C6H4F8N2O6 [P-1], -1% uniaxial strain along [100] | HSE06+BSE | lowest direct exciton binding energy 5.292 eV | energy of the first bright exciton 3.864 eV